DFT results

compound	case	functional	remark	φ (coverage 13.4 nm⁻²) [eV]	average net Bader charge on each adsorbate at 13.4 nm^-2 [e]
OH overlayer on δ-Ni₂Si(100) with Ni termination (Miller indices for b < a < c)	supercell area of 1.05 nm²	rev-vdW-DF2	the surface itself rearranges	4.59	-0.69